First-principles data

PET-MAD-S 1.6 (machine-learned potential) predicts that Ag₂Ni₁₀Sb₃Zn (Pmm2) (two widely spaced dopants) has a pair interaction energy E_int (negative values indicate attraction) of -0.585 eV.
r2SCAN predicts that Al₅Ca₄NiO₁₃ (P-42c) (dopant pair: middle) (remark: doubtful: the cell, or its vacuum, may be too small for this result) has a pair interaction energy E_int (negative values indicate attraction) of 0.016 eV.